{"compound": "the reaction CH3CCH* → CH2CCH* + H* on W(110)", "method": "rev-vdW-DF2", "r(C···H) of the scissile bond in the transition structure [Å]": 1.62, "imaginary frequency of the transition state (magnitude, rigid slab) [1/cm]": 1000, "total net Bader charge of the adsorbed species in the TS geometry [e]": -1.39, "zero-point energy contribution to the forward activation barrier [eV]": -0.16}
{"compound": "gas-phase reaction Cu(iPr-amd) → CuH + CH3CH(CH3)NC(CH3)NC(CH3)CH3", "system": "iPr-amd: N,N'-diisopropylacetamidinate", "method": "r2SCAN-D4//PBE0-D3(BJ)", "remark": "the same calculation in ωB97M-V missed its lab check on main-group barriers; the saddle lies below the separated products", "one-step enthalpy of activation, 298 K [kJ mol⁻¹]": 26.1}
{"compound": "Ru", "space_group": "#194", "system": "Mg substituting for Ru at the unstable stacking fault for 1/3[1̄21̄0] slip on (101̄0)", "method": "r²SCAN", "magnesium Bader net charge at the nearest site to the fault plane [e]": 1.60, "nearest-neighbour distance of Mg at the site closest to the fault plane [Å]": 2.561, "net atomic charge of Mg from Bader analysis, far from the fault [e]": 1.60, "nearest-neighbor distance of Mg far from the fault [Å]": 2.688, "defect relaxation volume away from the fault, in the bulk-like region [Å³]": 2.5}
{"compound": "bare NiSi(010), in the setting Pnma, whose b is the shortest axis", "system": "N atom (bonded to 2 Si and 2 Ni of the surface) of adsorbed atomic N, coverage 0.89 per nm²", "method": "RPBE ΔSCF on r2SCAN+rVV10 geometries", "remark": "not checked against measurements; the thin slab distorts; the surface is metastable, as it has a lower form", "N 1s BE shift from N with 3 bonded H neighbors in NH₃ vapor (WF of the adsorbate-free surface added) [eV]": -4.32}
{"compound": "gas-phase ion-pair formation e⁻ + Se(vinyl)2 → Se(vinyl)⁻ + C2H3⁺ + e⁻", "method": "r2SCAN-D4//ωB97X-D3(BJ)", "remark": "not checked against measurements", "thermochemical threshold E_th(0 K) [eV]": 9.57}
{"compound": "near-interfacial N-DB (backed by 2 Si, H added) in the Si₂N₂O/Si(001) stack", "system": "0.4 Å from interface 1 on the amorphous Si₂N₂O side", "method": "HSE06", "remark": "one site in one model; a lower structure may be missing; not checked against measurements", "E_b(H) at constant q = +1 (vs. free H atom, E_b > 0 means bound) [eV]": 1.91, "E_b vs. free H atom (E_F = E_V of Si, positive if bound) [eV]": 2.44, "binding energy relative to an isolated H atom with the Fermi level at Si midgap (positive = bound) [eV]": 3.01}
{"compound": "ZnInGaO4", "space_group": "R3m", "system": "Ca on Zn's site, ordered model, neutral, 1e20 defects/cm³", "method": "r2SCAN + T-matrix and Boltzmann transport", "remark": "this method missed its lab check; the real, disordered material conducts heat much less well", "average mass-only phonon-defect scattering rate at 0.5 THz [ns⁻¹]": 0.00076, "average mass-only phonon-defect scattering rate at 1 THz [ns⁻¹]": 0.013, "average mass-only phonon-defect scattering rate at 1.5 THz [ns⁻¹]": 0.068, "average mass-only phonon-defect scattering rate at 2 THz [ns⁻¹]": 0.27, "average mass-only phonon-defect scattering rate at 3 THz [ns⁻¹]": 3.5, "average mass-only phonon-defect scattering rate at 4 THz [ns⁻¹]": 10}
{"compound": "hydroxylated monoclinic ZrO2(-111), with 4.5 bridging OH per nm²", "system": "reaction O-H* + Mo(NtBu)2(NMe2)2 → O-Mo(NtBu)2(NMe2)* + HNMe2 (Mo(NtBu)2(NMe2)2 = bis(tert-butylimido)bis(dimethylamido)molybdenum), 1.33 nm² cell, gas at 10 Pa", "method": "transition-state theory on rev-vdW-DF2//r2SCAN+rVV10", "remark": "this method missed its lab check on sticking probabilities; a lower path may exist; includes a rearrangement of the surface", "Arrhenius activation energy of the surface reaction starting from the adsorbed state at 250 °C [eV]": 0.49, "lg(k/s⁻¹) for the reaction starting from the adsorbed state, 250 °C": 8.5}
{"compound": "gas-phase reaction Zn(iPr)2 + H2O → Zn(iPr)(OH) + C3H8", "method": "PBE0-D3(BJ)", "remark": "not checked against measurements", "enthalpy change of the reaction at 298 K [kJ mol⁻¹]": -80.8, "molar reaction entropy Δ_rS_m at 298 K and 1 bar [J/(mol K)]": 23}
{"compound": "Ni", "space_group": "Fm-3m", "system": "solute Au on the (111) surface, unreconstructed, with the A step (close-packed, with a square microfacet), on the vicinal (557) surface with terraces 12.0 Å wide, one Au per 7.3 Å of step, with Au as an adatom on the terrace, in an hcp hollow", "method": "PBEsol", "magnetic moment on the Au atom [μ_B]": 0.1}
{"compound": "loss of one Cl atom from adsorbed Al(C₂H₅)₂Cl to the surface, forming Al(C₂H₅)₂* and Cl*, on Al-terminated Al₃Ta(110)", "method": "optB88-vdW//rev-vdW-DF2", "remark": "the same calculation in rev-vdW-DF2 missed its lab check", "activation energy (E_a) relative to the adsorbed reactant state [eV]": 0.51, "E_TS relative to the gas-phase reactant [eV]": -1.18}
{"compound": "amorphous In-Ga-Zn oxide (In:Ga:Zn = 5:1:3)", "system": "O atom (bonded to 2 In and 2 Zn; 3.85 Å from the defect) at interstitial H (charge -1; as a hydroxyl; nearest metals Ga at 2.4 Å, In at 2.4 Å, In at 2.7 Å, Ga at 2.9 Å and In at 2.9 Å)", "method": "r²SCAN", "remark": "not checked against measurements; a learned potential made the glass; the structure isn't a minimum in HSE06; metals trap two of the electrons, and in HSE06 such forms are almost never as stable as charge +1; includes a lasting rearrangement of the glass; without the cell's charged background, about 0.2 eV higher per unit of positive charge; with the core hole its sign may differ", "O 1s BE shift (initial state only) vs. mean O BE of the defect-free film [eV]": -0.35, "initial-state O 1s core-level binding energy shift relative to the same atom in the defect-free structure [eV]": -0.17}